Calculated properties

Formula  Symmetry  Functional  Remark  Enthalpy of mixing ΔH_mix from the Fm-3m end members SrS and SrSe [meV per atom]
tetragonal Sr₂SeS  P4/mmm  HSE06  doubtful: it includes the strain energy of another functional's geometry  14.37